Computed values

formula; space group; method; result
Ta2NbBi; P4/mmm, #123; r2SCAN+rVV10; "cohesive energy per atom 6.49 eV per atom; electronic density of states at the Fermi level N(EF) 0.948 per eV per atom"
UFe5Si3; P4/mmm, #123; DFT (r2SCAN); cohesive energy per atom 5.06 eV per atom
Y2Hf4Mo9Re3; P-3m1, #164; DFT-PBE; "cohesive energy per atom 6.49 eV per atom; electronic density of states at the Fermi level N(EF) 0.55 per eV per atom"